First-principles data

Q: What does r2SCAN meta-GGA give for LaMg$_3$Cu$_8$ (R3m, #160)?
A: The absorption of a small sphere in water (400 to 700 nm) is 22 μm²/μm³ and the absorption of a small sphere in water (700 to 1350 nm) is 3.3 μm²/μm³.

Q: What does r2SCAN meta-GGA give for Y$_3$MgC (Pm$\bar{3}$m, #221)?
A: The absorption of a small sphere in water (400 to 700 nm) is 15 μm²/μm³ and the absorption of a small sphere in water (700 to 1350 nm) is 6.5 μm²/μm³.

Task: estimate the r2SCAN meta-GGA result for Mg$_8$AgZn$_2$ (C2/m, #12).
Answer: absorption of a small sphere in water (400 to 700 nm) 6.9 μm²/μm³ and absorption of a small sphere in water (700 to 1350 nm) 2.1 μm²/μm³

Q: What does r2SCAN meta-GGA give for VCrMn (P4mm)?
A: The absorption of a small sphere in water (400 to 700 nm) is 9.8 μm²/μm³ and the absorption of a small sphere in water (700 to 1350 nm) is 3.9 μm²/μm³.

Task: estimate the r2SCAN meta-GGA result for CaMg$_2$In$_4$ (I4/mmm, #139).
Answer: absorption of a small sphere in water (400 to 700 nm) 11 μm²/μm³ and absorption of a small sphere in water (700 to 1350 nm) 3.5 μm²/μm³

Task: estimate the r2SCAN meta-GGA result for Ti$_9$C$_2$O$_4$ (P$\bar{3}$c1, #165).
Answer: absorption of a small sphere in water (400 to 700 nm) 14 μm²/μm³ and absorption of a small sphere in water (700 to 1350 nm) 5.1 μm²/μm³

Q: What does r2SCAN meta-GGA give for NbW$_4$Mo (C2/m, #12)?
A: The absorption of a small sphere in water (400 to 700 nm) is 11 μm²/μm³ and the absorption of a small sphere in water (700 to 1350 nm) is 4.4 μm²/μm³.

Task: estimate the r2SCAN meta-GGA result for PdCuAuIn (F$\bar{4}$3m, #216).
Answer: absorption of a small sphere in water (400 to 700 nm) 37 μm²/μm³ and absorption of a small sphere in water (700 to 1350 nm) 0.96 μm²/μm³

Task: estimate the r²SCAN+U result for CuMg$_6$CoO$_8$ (P4/mmm, #123).
Answer: absorption of a small sphere in water (400 to 700 nm) 5.2 μm²/μm³ and absorption of a small sphere in water (700 to 1350 nm) 9.7 μm²/μm³

Task: estimate the r2SCAN meta-GGA result for SrNi$_2$Cu (R$\bar{3}$m, #166).
Answer: absorption of a small sphere in water (400 to 700 nm) 20 μm²/μm³ and absorption of a small sphere in water (700 to 1350 nm) 6.2 μm²/μm³

Task: estimate the r2SCAN meta-GGA result for LiMg3Zn (Cmcm).
Answer: absorption of a small sphere in water (400 to 700 nm) 7.1 μm²/μm³ and absorption of a small sphere in water (700 to 1350 nm) 3.4 μm²/μm³

Task: estimate the r2SCAN meta-GGA result for La$_6$Mg$_4$Pd$_{13}$ (Im$\bar{3}$m, #229).
Answer: absorption of a small sphere in water (400 to 700 nm) 18 μm²/μm³ and absorption of a small sphere in water (700 to 1350 nm) 6.0 μm²/μm³

Task: estimate the r2SCAN meta-GGA result for Ca$_2$PtSi$_2$ (C2/m, #12).
Answer: absorption of a small sphere in water (400 to 700 nm) 16 μm²/μm³ and absorption of a small sphere in water (700 to 1350 nm) 9.0 μm²/μm³

Task: estimate the r²SCAN+rVV10 result for CoTaTe$_5$ (Cmcm, #63).
Answer: absorption of a small sphere in water (400 to 700 nm) 13 μm²/μm³ and absorption of a small sphere in water (700 to 1350 nm) 6.5 μm²/μm³

Q: What does r2SCAN meta-GGA give for Mg$_6$IrPd$_5$ (Cmmm, #65)?
A: The absorption of a small sphere in water (400 to 700 nm) is 25 μm²/μm³ and the absorption of a small sphere in water (700 to 1350 nm) is 5.2 μm²/μm³.

Task: estimate the r2SCAN meta-GGA result for Pt$_3$Cd$_2$Ga (R$\bar{3}$m, #166).
Answer: absorption of a small sphere in water (400 to 700 nm) 17 μm²/μm³ and absorption of a small sphere in water (700 to 1350 nm) 3.7 μm²/μm³

Q: What does r2SCAN meta-GGA give for Ca2Al3Sn (R-3m)?
A: The absorption of a small sphere in water (400 to 700 nm) is 15 μm²/μm³ and the absorption of a small sphere in water (700 to 1350 nm) is 4.4 μm²/μm³.

Q: What does r²SCAN+rVV10 give for SrEuTe$_2$ (R$\bar{3}$m, #166)?
A: The absorption of a small sphere in water (400 to 700 nm) is 2.8 μm²/μm³ and the absorption of a small sphere in water (700 to 1350 nm) is 2.2 μm²/μm³.

Task: estimate the r2SCAN meta-GGA result for Mg$_3$Pt$_4$Cu (P4/mmm, #123).
Answer: absorption of a small sphere in water (400 to 700 nm) 18 μm²/μm³ and absorption of a small sphere in water (700 to 1350 nm) 5.8 μm²/μm³

Task: estimate the r2SCAN meta-GGA result for Sc$_4$MgRu$_3$ (P4/mmm, #123).
Answer: absorption of a small sphere in water (400 to 700 nm) 16 μm²/μm³ and absorption of a small sphere in water (700 to 1350 nm) 8.0 μm²/μm³

Task: estimate the r²SCAN+rVV10 result for YAuBi2 (I4/mmm).
Answer: absorption of a small sphere in water (400 to 700 nm) 12 μm²/μm³ and absorption of a small sphere in water (700 to 1350 nm) 3.3 μm²/μm³

Task: estimate the r2SCAN meta-GGA result for SrCu$_6$Sn$_6$ (Immm, #71).
Answer: absorption of a small sphere in water (400 to 700 nm) 12 μm²/μm³ and absorption of a small sphere in water (700 to 1350 nm) 3.1 μm²/μm³

Task: estimate the r2SCAN meta-GGA result for VFe$_2$Co (F$\bar{4}$3m, #216).
Answer: absorption of a small sphere in water (400 to 700 nm) 8.7 μm²/μm³ and absorption of a small sphere in water (700 to 1350 nm) 4.3 μm²/μm³

Task: estimate the r2SCAN meta-GGA result for Y2NiIn8 (P4/mmm).
Answer: absorption of a small sphere in water (400 to 700 nm) 12 μm²/μm³ and absorption of a small sphere in water (700 to 1350 nm) 4.1 μm²/μm³